formula; space group; case; theory; result
ordered ZrCoP0.5Sb0.5; R3m, rhombohedral; -; PBE; "lattice constant a 4.170 Å; lattice constant c 20.56 Å; density 7.290 g/cm³; mean distance to the nearest neighbour 2.464 Å; shortest distance between two atoms 2.411 Å"
TaMoSSe3; P3m1, trigonal; point defect Cl(Se) (site 1 of 3), doped with 16.7% chlorine and biaxially strained by +1% in the (0001) plane; PBE+D3(BJ); "lattice constant a 3.354 Å; lattice constant c 12.46 Å; mean distance from the doped site to its 3 nearest neighbours 2.546 Å; change in volume per atom 0.077 %"